Computed values

crystal	symmetry	system	functional	remark	calculated band gap [eV]
tetragonal MnRh$_{5}$In$_{4}$	P4/mmm	(110) slab, slab thickness = 8.9 Å	HSE06	-	0.00
tetragonal NiSn$_{4}$	P4/nbm	-	r²SCAN	doubtful: it relaxed to a cell whose proportions differ from the given one's by over 8%	0.00
monoclinic PbSnSSe	Pm	ultrathin sheet, thickness of 2 layers	rVV10	-	0.23
Zr4ZnIn	C2/m	(100) surface, 14.6 Å film	r²SCAN	-	0.00